Computed values

With GAM, we obtain for a Zr_La center in LaYPt2 in Amm2 (1 in 6) (remark: doubtful: it relaxed to a cell whose proportions differ from the given one's by over 8%) a ΔE_sub of 0.68 eV.
With EAM (force field), we obtain for ordered Mo0.5W0.5Pt2 in P6/mmm an average volume per atom of 16.3 Å3/atom.